Compound  Symmetry  Method  V/N [Å³ per atom]
orthorhombic Nb1 Si8 Ti3  #21  PBEsol  14.0